Simulation summary

Formula; Symmetry; System; Method; Near-Fermi-level density of states (DOS, window half-width ≈ 0.2 eV) [states/eV per atom]
SrTaIr2Al; I-4m2; fixed SrHfIr2Al cell; PBEsol+SOC; 0.678
CaCu2Zn3; P6/mmm; -; r²SCAN+SOC; 0.399